anatase-type TiO<sub>2</sub> with 4 substitutional V and 1 vacancy, all on the Ti sublattice, per 12-formula-unit cell, stress-free, lowest-energy arrangement identified
functional: r2SCAN+rVV10
remark: this method missed its lab check; another form of the cell is lower in this method; these methods wrongly put other TiO2 phases below rutile
energy relative to rutile: -4.8 meV per formula unit

one adsorbed Pd atom at a close-packed step edge of Pd(100)
functional: r2SCAN+rVV10
remark: the slab's magnetism may be an artefact
E<sub>step</sub> − E<sub>terrace</sub> (adatom at the lower step edge): -0.368 eV

the reaction SiH3Cl* → SiH3* + Cl* on Co/Si-terminated CoSi(100) precovered with 3.4 CH2CHCH2 per nm², 1.17 nm² cell
functional: RPBE//rev-vdW-DF2
remark: the layer rearranges into a higher form than its reference, and a lower one may exist; it may split as it lands; the reactant is unbound in this method, so this means little
intrinsic activation energy of the surface step, from the adsorbed reactant: 0.81 eV

TiAl (P4/mmm), L10 structure, in biaxial tension in (110), equal strains in the plane, free along its normal
functional: DFT-PBEsol
remark: past the first instability in r2SCAN
true stress averaged over the two in-plane directions at ε<sub>biax</sub> = 6%: 11.6 GPa
true stress averaged over the two in-plane directions at ε<sub>biax</sub> = 8%: 14.4 GPa
true stress averaged over the two in-plane directions at ε<sub>biax</sub> = 10%: 16.8 GPa
true stress averaged over the two in-plane directions at ε<sub>biax</sub> = 12%: 18.6 GPa
true stress averaged over the two in-plane directions at ε<sub>biax</sub> = 14%: 20.0 GPa
true stress averaged over the two in-plane directions at ε<sub>biax</sub> = 16%: 21.1 GPa

Ir (Fm-3m), H-N pair (interstitial H and interstitial N), 108-site supercell
functional: RPBE on rescaled r2SCAN geometries
remark: not checked against measurements; only an order of magnitude, with no vibrational entropy
log₁₀ K<sub>eq</sub> for the pairing reaction X + Y ⇌ XY at 100 °C (dilute limit, concentrations normalized per host atom): 1.7
log₁₀ K<sub>eq</sub> for the pairing reaction X + Y ⇌ XY at 400 °C (dilute limit, concentrations normalized per host atom): 1.5

SiH4 adsorbed on Mo(110) precovered with 2.3 acac per nm², 1.75 nm² cell, acac: acetylacetonate
functional: optB88-vdW//rev-vdW-DF2
remark: the same calculation in rev-vdW-DF2 missed its lab check on clean surfaces; an adsorbed state may be short-lived; it may split as it lands; the layer has a lower arrangement that the search missed
E<sub>ad</sub> (negative = bound): -1.97 eV

ordered GeSe<sub>0.75</sub>S<sub>0.25</sub> (#2), interstitial lithium, alloy with an ordered atomic arrangement
functional: DD-RSH-CAM
remark: a lower state may be missing; this method missed its lab check
highest stable charge q: 1 e
lowest value of q among the stable charge states: 0.00 e

a-InGaZnO (In:Ga:Zn = 2:1:3), O atom (of those within 4 Å) whose 1s level changes most at an O vacancy (charge +2)
functional: r2SCAN ΔSCF
remark: not checked against measurements; a learned potential made the glass; without the cell's charged background, about 0.2 eV higher per unit of positive charge; some sites include a lasting rearrangement of the glass
avg. ΔBE(O 1s) (30 sites, vs. mean O BE of the defect-free film): 0.34 eV
O 1s binding energy minus its mean over O atoms in the defect-free film, lowest of 30 sites: -0.58 eV
O 1s BE shift vs. the defect-free film's O mean (highest of 30 sites): 1.17 eV
ΔBE(O 1s) vs. the defect-free film's O mean, avg. of the 3 sites bonded to 3 In + 1 Zn: 0.25 eV
average O 1s binding energy shift of the 5 O atoms coordinated by 1 In, 1 Ga and 2 Zn, with respect to the O average in the defect-free film: 0.58 eV
ΔBE(O 1s) vs. the defect-free film's O mean, avg. of the 7 sites bonded to 1 In + 3 Zn: 0.17 eV

a 3-atom Fe cluster on Ru(0001), with a quarter layer of O in hcp hollows (2×2), lowest form found, including any reaction with the surface
functional: RPBE
remark: the same calculation in r2SCAN+rVV10 missed its lab check; it reacts with the surface, and a lower structure may well be missing
energy released per atom when isolated adatoms aggregate into the cluster (positive if exothermic): 0.99 eV
formation energy per atom with respect to bulk metal: 0.33 eV
average energy per atom needed to remove all atoms of the cluster from the surface to vacuum as free atoms: 3.94 eV

In<sub>2</sub>O<sub>3</sub> monolayer in the α-In<sub>2</sub>Se<sub>3</sub> structural family, coherent polarization reversal at fixed lattice
functional: DFT (LDA)
remark: not checked against measurements
uniform polarization reversal barrier: 0.41 meV per 5-atom cell

an extra Re atom in amorphous W36Si14N50, relaxed from the largest voids, mean over sites
functional: DFT (r2SCAN)
remark: a learned potential made the glass
Bader charge of Re at the saddle point of the lowest-barrier hop: 0.64 e
QTAIM atomic volume of Re at the saddle point of the hop with the smallest migration barrier: 17.4 Å3
on-site magnetic moment of rhenium at the saddle point of the lowest-activation-energy hop: 0.1 μB
NN distance of Re (saddle point, lowest-barrier hop): 1.99 Å

interstitial Hf in amorphous Si<sub>3</sub>N<sub>4</sub>, E<sub>F</sub> = (E<sub>VBM</sub> + E<sub>CBM</sub>)/2
functional: r2SCAN+rVV10 on r2SCAN geometries
remark: not checked against measurements; a learned potential made the glass; no lower charge was tried; the guest binds to a flaw of the glass in some cells
thermodynamically stable charge state: 0.00 e